* single Mo adatom on Co(0001) with 0.25 ML Pt substituted into the top layer: r2SCAN+rVV10 (remark: this method missed its lab check on metal adatoms; functionals disagree on its spin; the added element's arrangement is assumed) adsorption energy from the free atom (negative if bound) -3.412 eV
* aqueous [VOF(OH)2], tetrahedral, singlet: B3LYP-D4/C-PCM with no outer waters O-H bond length of the most positive H 0.975 Å, zero-point energy 84.1 kJ/mol, coordination number of V 4
* oxygen vacancy (V_O) close to the interface between amorphous HfO2 and amorphous InGaZn4O7, a-HfO2 side, 0.2 Å from interface 1, local coordination 2 Hf + 1 Zn: HSE06 (remark: one site in one model; one charge is only metastable; the defect moves or rebonds away from this site; a lower structure may be missing; this method missed its lab check) transition level above valence band of amorphous InGaZn4O7 (+2/0) 4.56 eV, transition level below conduction band of amorphous InGaZn4O7 (+2/0) -2.09 eV, transition level above valence band of amorphous HfO2 (+2/0) 4.27 eV, transition level below conduction band of amorphous HfO2 (+2/0) 1.28 eV
* low-density amorphous structure of InGaZnO4 at 5.53 grams per cubic centimetre, O atom (bonded to 1 Ga and 2 Zn; to 1 Ga and 3 Zn without the defect; 2.96 Å from the defect) at interstitial H (charge -1; as a hydroxyl; nearest metals Ga at 2.3 Å, Zn at 2.4 Å, Zn at 2.7 Å, Ga at 2.8 Å and In at 2.9 Å): r2SCAN (remark: such values missed their lab check; a learned potential made the glass; metals trap two of the electrons, and in HSE06 such forms are almost never as stable as charge +1) quadrupole coupling C_Q of ¹⁷O 4.67 MHz, field-gradient asymmetry η 0.72